## BaCl2 (barium chloride), (110)-oriented film, t ≈ 10 Å, outermost Ba atoms replaced with Sr
PBEsol+D3(BJ) results
ionisation energy: 6.4 eV

## B1 silver chloride (001), d_slab = 16.3 Å
DFT-LDA results
ionisation energy: 5.8 eV
lab value: AgCl (Fm-3m): ionisation energy 6 eV (photoemission threshold)